First-principles data

[TASK] Zr₃CuAl₃Si₂(101̄0) surface [P6̄2m], thickness t = 5.8 Å: work function = 3.04 eV
[r²SCAN-L] W₂SiC [Pmm2] (remark: doubtful: it relaxed to a cell whose proportions differ from the given one's by over 8%): volume = 13.1 Å³ per atom
[rev-vdW-DF2] Ti₂Pt(1 0 0) surface [I4/mmm], thickness t = 9.4 Å: work function = 3.92 eV
[DFT-LDA] NiAlP(1 1 0) surface [F4̄3m], thickness t = 3.8 Å: density of states within about 0.2 eV of the Fermi level = 0.309 states/eV per atom
[HISS] ScSiSe3, Ge substituting for Si in a sheet, 1 in 8: calculated widest gap near the Fermi level = 2.603 eV, calculated gap between filled and empty levels = 2.603 eV
[SevenNet-l3i5 (machine-learned potential)] HfZr6C2N5 [Imm2], O substituting for N (site 4 of 5), 1 in 10: substitution energy = -1.54 eV
[hybrid DFT (HSE06)] TlInF₃ [C2/m]: calculated band gap = 3.07 eV
[DFT (r2SCAN)] CoAgAl₂ [Fm3̄m]: volume = 13.6 Å³ per atom
[PBEsol+DMFT] chalcopyrite-type zinc tin phosphide, Ti_Zn center, 1 out of 8: largest lasting moment of a d shell in the paramagnet = 1.719 μB, largest instantaneous moment of a d shell = 2.097 μB
[hybrid DFT (HSE06)] CaMg₂SbAs [P3m1]: calculated band gap = 1.56 eV
[DFT (PBEsol)] Mg5Rh2Pt [Pbam], neutral Mg vacancy (13-fold site), 32-atom cell: density of states within about 0.4 eV of the Fermi level = 0.376 states/eV per atom
[SevenNet-l3i5 (machine-learned potential)] Cs3PdH5 [P4/mbm], neutral H vacancy (1-fold site), 36-atom cell, from the pure elements: defect formation energy = 0.59 eV
[OFR2] CaB₂NbO₆ [R3̄], neutral Liᵢ center, supercell size: 40 atoms: density of states within about 0.4 eV of the Fermi level = 0.645 states/eV per atom
[DFT-LDA] ScCuZnAl [F4̄3m], Y_Sc center, 1 out of 8: density of states within about 0.4 eV of the Fermi level = 0.292 states/eV per atom
[PET-OMat-S+D3(BJ) (machine-learned potential)] BaCuBiTe₃ [P1̄], neutral Cu_Bi center, relative to the pure elements, supercell of 36 atoms: defect formation energy = 1.34 eV
[DFT (PBEsol)] BaPb₃(0001) surface [R3̄m], thickness t = 14.2 Å: surface energy = 0.44 J/m²
[DFT (r2SCAN)] LaYbO₃ (lanthanum ytterbium oxide) [Pnma] (remark: 4f levels left out): density of states within about 0.4 eV of the Fermi level = 1.852 states/eV per atom
[DFT (r2SCAN)] Ga3Al5Sb8 [R3m], neutral Sb interstitial, 48-atom cell: largest shift of a host atom = 2.342 Å
[TASK] CaScCu₂Ga₂(112̄0) surface [P3̄m1], thickness t = 6.4 Å: work function = 3.61 eV
[DFT (r2SCAN)] SnAs (tin arsenide) [P6₃/mmc], (101̄0) face, thickness t = 10.3 Å: work function = 4.88 eV
[sX-LDA] LiAlP₂S₆, Te_P center in a sheet, 1 out of 8: ionization potential = 6.24 eV
[MACE-MPA-0 (machine-learned potential)] Pb3Zn2S5 [C2/m]: shear modulus (Hill average) = 14.15 GPa, Young's modulus (Hill average) = 36.63 GPa, Poisson's ratio (Hill average) = 0.294, longitudinal speed of sound in a polycrystal = 2.874 km/s, transverse speed of sound in a polycrystal = 1.553 km/s, elastic Debye temperature = 174.6 K
[DFT (PBEsol)] RbScTe₂(112̄0) surface [P6₃/mmc], thickness t = 8.5 Å: electron affinity = 3.07 eV
[SOGGA] Cu₃Sn [P6₃/mmc], Cd_Cu center, 1 out of 18: density of states within about 0.4 eV of the Fermi level = 0.254 states/eV per atom
[r²SCAN+D3(BJ)] ZrMo₃S₈ [Imm2], Cl_S center (site 2 of 4), 1 out of 16: density of states within about 0.4 eV of the Fermi level = 0.238 states/eV per atom
[HSEsol+SOC] MoPt₂(1 0 0) surface [Immm], thickness t = 6.9 Å: calculated band gap = 0.00 eV
[hybrid DFT (HSE06)] CuMnSnSe₄ [Imma], neutral Neᵢ center, supercell size: 28 atoms: net spin moment of the cell = 15.85 μB, largest spin moment on one atom = 4.425 μB
[DFT (PBEsol)] Ba₂IrMnO₆ [Fm3̄m], neutral V_Mn center, relative to the pure elements, supercell of 40 atoms (remark: doubtful: the cells may be in different spin or electronic states, so their differences needn't come from the stated change): defect formation energy = 4.01 eV
[PBEsol+DMFT] Co₈N [Fm3̄m]: calculated band gap = 0.00 eV
[r²SCAN+rVV10] Hf₂ZrNi₄Si₄ [C2/m], neutral Siᵢ center, relative to the pure elements, supercell of 33 atoms (remark: doubtful: it includes the strain energy of another functional's geometry): defect formation energy = 2.77 eV
[DFT (r2SCAN)] K₂TlAsCl₆ [R3], Sr_K center (site 1 of 2), 1 out of 6: substitution energy = -0.73 eV
[DFT (PBEsol)] SbAuF₆ [P1̄], H_F center (site 2 of 3), 1 out of 24: lattice constant a = 5.371 Å, lattice constant b = 5.631 Å, lattice constant c = 5.936 Å, mean distance from the doped site to its 2 nearest neighbours = 1.924 Å, change in volume per atom = -6.081 %